First-principles data

Compound  Symmetry  System  Method  N(E) within ~0.2 eV of E_F [states/eV per atom]  E(ε) − E(0) [meV/atom]  Mean in-plane stress (negative in compression) [GPa]
V5Ru  #65  +1.5% isotropic strain within the (100) plane  SG4  1.000  4.881  3.966